Simulation summary

Calculations on a missing Si atom (v<sub>Si</sub>) in 4H-SiC (4H polytype, charge -1, spin 3/2, on the hexagonal site of Si, about C3v symmetry, nucleus: Si with 4 C at 1.84 to 1.90 Å, 1.84 Å from the atom with the most spin, mean of 3 alike) with PBEsol on HSE06 geometries (remark: the isotropic part lacks core polarization) yield an isotropic hyperfine constant a(²⁹Si) of 5.99 MHz and a silicon-29 dipolar hyperfine coupling constant (A∥ − A<sub>iso</sub>)/2 of -0.13 MHz.

With DD-PBE0 on HSE06 geometries, we obtain for Re on Si's site in diamond cubic Si in Fd-3m (charge 0, spin 1/2, about D2d symmetry, nucleus: Si with 4 Si at 2.35 to 2.36 Å, 4.51 Å from the atom with the most spin, mean of 8 alike) (remark: a mean over unlike nuclei or directions; the isotropic part lacks core polarization) an isotropic hyperfine constant a(²⁹Si) of 1.00 MHz and a silicon-29 dipolar hyperfine coupling constant (A∥ − A<sub>iso</sub>)/2 of -0.27 MHz.

Calculations on a C substitutional on Si (C<sub>Si</sub>) in beta-Si<sub>3</sub>N<sub>4</sub> (charge -1, spin 1/2, about C1 symmetry, nucleus: Si with 4 N at 1.73 to 1.75 Å, 2.71 Å from the atom with the most spin) with PBEsol on HSE06 geometries (remark: this charge is never the stable one; the isotropic part lacks core polarization) yield an isotropic hyperfine constant a(²⁹Si) of -24.9 MHz and a silicon-29 dipolar hyperfine coupling constant (A∥ − A<sub>iso</sub>)/2 of -2.34 MHz.

Calculations on the C-C pair (C<sub>O</sub>–C<sub>O</sub>) in alpha-quartz SiO<sub>2</sub> in P3<sub>2</sub>21 (charge +1, spin 1/2, about C1 symmetry, nucleus: Si with 2 O at 1.57 Å and 2 C at 1.82 to 1.87 Å, 1.87 Å from the atom with the most spin) with HSE (remark: this charge is never the stable one; the isotropic part lacks core polarization) yield an isotropic hyperfine constant a(²⁹Si) of 14.2 MHz and a silicon-29 dipolar hyperfine coupling constant (A∥ − A<sub>iso</sub>)/2 of -36.0 MHz.